At the optB88-vdW//rev-vdW-DF2 level, the reaction Mo(C6H6)2* → Mo(cyclo[CCHCHCHCHCH])(C6H6)* + H* on Si-terminated tetragonal MoSi2(112) precovered with 19.4 Mo per nm² (1.65 nm² cell) (remark: the same calculation in rev-vdW-DF2 missed its lab check on clean surfaces' barriers; the surface itself rearranges; an adsorbed state may be short-lived; the barrier may be far too high, as the path may not begin at the reactant's lowest pose) shows a forward activation barrier from the adsorbed reactant of 1.60 eV. At the r2SCAN+rVV10 level, polar orthorhombic (Pca21) Hf0.5Zr0.5O2 with Mg on 6.25% of the cation sites and compensating vacancies on 3.12% of the O sites (clamped to the polar phase's (001) plane at 0% biaxial strain, in its own lowest orientation, one quasi-random Hf15Zr15Mg2O62 cell) (remark: not checked against measurements) shows a shortest cell edge in the pseudocubic setting of 5.045 Å, a length of the middle pseudocubic axis of 5.078 Å and a maximum pseudocubic lattice parameter of 5.220 Å. According to DD-PBE0 + transition-state theory with r2SCAN prefactors, hydrogen interstitial in a-Ga2O3 (180-atom sample no. 5) (remark: a learned potential made the glass; the activation energy is too high, to judge by measurements) has a log10 of the defect diffusivity in cm²/s, charge +1, 100 °C of -19.1, a log10 of the defect diffusivity in cm²/s, charge +1, 200 °C of -15.4, a log10 of the defect diffusivity in cm²/s, charge +1, 300 °C of -13.0 and a log10 of the defect diffusivity in cm²/s, charge +1, 400 °C of -11.3. At the RPBE-D3//r2SCAN+rVV10 level, EtOH adsorbed on bare diamond(100), with symmetric dimers (2×1) (coverage 0.99 per nm², intact) (remark: the same calculation in r2SCAN+rVV10 missed its lab check; at best metastable, as a reacted form is lower in r2SCAN+rVV10) shows an adsorption energy (negative if bound) of -0.30 eV. According to DFT (r2SCAN), an O atom (bonded to 4 Ga; 3.66 Å from the defect) at interstitial H (charge -1; as a hydroxyl; nearest metals Ga at 2.2 Å, Ga at 2.4 Å, In at 2.7 Å, In at 3.0 Å and Ga at 3.2 Å) in amorphous In-Ga oxide (In:Ga = 1:5) (remark: such values missed their lab check; a learned potential made the glass; metals trap two of the electrons, and in HSE06 such forms are almost never as stable as charge +1; includes a lasting rearrangement of the glass) has a C_Q (e²qQ/h) of ¹⁷O of -4.14 MHz and a quadrupolar asymmetry of 0.54. At the transition-state theory on RPBE with r2SCAN+rVV10's prefactor level, an individual Pt adatom at the Au(111) B-step with triangular microfacets (remark: the same calculation in r2SCAN+rVV10 missed its lab check on barriers; the adatom is metastable, as it's lower once it enters or rearranges the surface; the prefactor is assumed, and may be tenfold off) shows a step-edge exchange rate per path for adatom descent at 25 °C of 8e+08 s⁻¹, a step-edge exchange rate per path for adatom descent at 100 °C of 3.7e+09 s⁻¹, a step-edge exchange rate per path for adatom descent at 250 °C of 2.1e+10 s⁻¹ and a step-edge exchange rate per path for adatom descent at 400 °C of 5.5e+10 s⁻¹. According to r2SCAN+rVV10, the etch step (*N)2SiF2 + HF(g) + NH3(g) → (*N)SiF3 + *NH + NH3(g) (HF breaking the Si-N back bond, with NH3 as the proton's relay; once the site has reacted with 1 HF; the site also has a dative bond to *NH2) on β-Si3N4(0001) terminated with 6.0 NH2/nm² and 6.0 NH/nm² (1.50 nm² cell) (remark: not checked against measurements; other bonds change too) has a reaction energy from the separated reactants to the separated products, at the best site found of -1.63 eV. According to DFT (r2SCAN), the La_Hf–Y_Hf center in ferroelectric orthorhombic hafnium oxide (in its lowest form at each charge) (remark: not checked against measurements) has a lowest principal elastic dipole moment at charge 0 (positive sign: defect expands the lattice) of 22.8 eV, a median of the three elastic dipole tensor eigenvalues for the defect with charge 0 (positive when the crystal tends to expand) of 27.2 eV and a largest principal value of the elastic dipole tensor in charge state 0 (positive for lattice expansion) of 35.4 eV. At the DFT (PBEsol) level, iridium diffusion along the (10-12)[1-210] symmetric tilt grain boundary in hexagonal close-packed ruthenium (remark: the same calculation in r2SCAN missed its lab check) shows an activation energy for diffusion along [1-210] (including any defect formation energy) of 4.02 eV, an activation energy for diffusion along [10-1-1] (including any defect formation energy) of 4.50 eV, an activation energy in the easiest direction minus the bulk value of -1.68 eV and a segregation-corrected activation energy difference, Q_gb + E_seg − Q_bulk (easiest direction) of -1.65 eV. According to r2SCAN on HSE06 geometries, Al_Y in bixbyite yttrium oxide (charge -1, spin 1/2, on the Y site with 6 O at a mean 2.28 Å, about C1 symmetry, nucleus: Y with 6 O at 2.22 to 2.38 Å, 3.83 Å from the atom with the most spin) has a Voronoi spin population of the atom of 0.095 electrons. According to DFT (r2SCAN), vacancy-mediated palladium diffusion in tantalum diboride (TaB2) (#191) (on Ta's site, paired with a vacancy of Ta) has a Bader charge on Pd at the saddle point of -0.27 e, a Pd magnetic moment at the saddle point of 0 μ_B, a relaxation volume at the saddle point of 5.4 Å³, a minimum Pd-B distance at the transition state of 2.13 Å and a minimum Pd-Ta distance at the transition state of 2.66 Å. According to optB88-vdW on rev-vdW-DF2 geometries, an ordered monolayer of the sulfonic acid C4H10O3S (R-SO3H → RSO3* + H*, R = butyl, H* on a surface anion) on bare tetragonal SrTiO3(001), TiO2-ended (3.3 molecules per nm², 1 per cell) (remark: this kind of calculation missed its lab check; such changes were mostly too negative) has a work function shift ΔΦ on coating (vacuum-level step, excluding band bending) of 0.58 eV.